{"formula": "Ba₂TiTaO₆", "sg": "Fm-3m, No. 225", "xc": "SevenNet-0 (machine-learned potential)", "bulk modulus B0 [GPa]": 154}
{"formula": "TiFeB2", "sg": "Amm2", "xc": "PBEsol", "bulk modulus B0 [GPa]": 240}
{"formula": "CdHg2SeTe2", "sg": "P3m1", "xc": "Stillinger-Weber (force field)", "bulk modulus B0 [GPa]": 45}
{"formula": "Mg₄SnGe", "sg": "P4/mmm, No. 123", "xc": "PET-OMAD-S (machine-learned potential)", "bulk modulus B0 [GPa]": 45}
{"formula": "Ge₂SSeTe₂", "sg": "Pm, No. 6", "xc": "rVV10", "bulk modulus B0 [GPa]": 21}
{"formula": "Nb₂V₃Al", "sg": "R-3m, No. 166", "xc": "PBEsol", "bulk modulus B0 [GPa]": 183}
{"formula": "CaLaAsS", "sg": "R3m, No. 160", "xc": "PET-OMAD-S (machine-learned potential)", "bulk modulus B0 [GPa]": 61}
{"formula": "RbAuTeSe2", "sg": "C2/c", "xc": "PET-OMat-S (machine-learned potential)", "bulk modulus B0 [GPa]": 12}